| crystal | system | method | remark | ¹⁷⁷Hf Fermi contact hyperfine interaction [MHz] | ¹⁷⁷Hf anisotropic hyperfine parameter b (A∥ = a + 2b) [MHz] |
|---|---|---|---|---|---|
| m-hafnia | Li–Si defect pair (Liᵢ–Si_Hf), charge 0, spin 1/2, about C1 symmetry, nucleus: Hf with 7 O at 2.04 to 2.24 Å, 3.37 Å from the atom with the most spin | PBEsol on HSE06 geometries | this charge is never the stable one; the isotropic part lacks core polarization | 13.8 | 1.00 |